## ordered Ba₀.₇₅Ca₀.₂₅F₂ (space group I4/mmm)
DFT-r2SCAN results
a: 6.014 Å
unit-cell parameter c: 11.98 Å

## MgZn₂S₃ (space group P31m), Se at the S position (next to 4 Zn), 1 in 18
DFT-r2SCAN results
a: 6.728 Å
unit-cell parameter c: 6.347 Å
average nearest-neighbor distance at the 4-coordinate dopant site: 2.450 Å
volumetric strain based on volume per atom: 0.884 %

## SnSi₆C₇ (space group R3)
DFT-r2SCAN results
a: 8.322 Å
unit-cell parameter c: 7.711 Å

## Ni₃AuC (space group Pm-3m), Cu at the Au position, 1 in 8
DFT-PBEsol results
a: 3.777 Å
average nearest-neighbor distance at the 12-coordinate dopant site: 2.567 Å
volumetric strain based on volume per atom: -0.950 %

## TaRhNiCu (space group I-4m2)
DFT-r2SCAN results
a: 3.815 Å
unit-cell parameter c: 7.286 Å

## WPdNi₆ (space group P4/mmm)
DFT-r2SCAN results
a: 3.598 Å
unit-cell parameter c: 7.178 Å

## Ta₂WAl (space group P4/mmm)
DFT-r2SCAN results
a: 3.334 Å
unit-cell parameter c: 6.035 Å
volumetric mass density: 14.17 g/cm³
mean nearest-neighbour distance: 2.794 Å
minimum interatomic distance: 2.789 Å

## Co₂Pt₄CuAl (space group Cm)
DFT-r2SCAN results
a: 16.93 Å
lattice constant b: 2.761 Å
unit-cell parameter c: 4.748 Å
volumetric mass density: 14.85 g/cm³
mean nearest-neighbour distance: 2.599 Å
interaxial angle β in the conventional cell: 94.82 deg

## Mg₂La₃In (space group C2/m), Sn at the In position, 1 in 4
DFT-r2SCAN results
a: 5.568 Å
lattice constant b: 16.80 Å
unit-cell parameter c: 4.020 Å
average nearest-neighbor distance at the 8-coordinate dopant site: 3.390 Å
volumetric strain based on volume per atom: -0.057 %

## Ba₂Ag₄Bi₃Sb (space group P-4m2)
DFT-r2SCAN results
a: 4.980 Å
unit-cell parameter c: 11.69 Å

## YAlGe (space group I4/mmm), Zn at the Al position, 1 in 10
DFT-r2SCAN results
a: 4.105 Å
unit-cell parameter c: 14.42 Å
average nearest-neighbor distance at the 12-coordinate dopant site: 2.936 Å
volumetric strain based on volume per atom: -0.200 %

## ordered Ta₀.₃₇₅Nb₀.₆₂₅As₀.₃₇₅P₀.₆₂₅ (space group Cm)
DFT-r2SCAN results
a: 12.03 Å
lattice constant b: 3.380 Å
unit-cell parameter c: 13.50 Å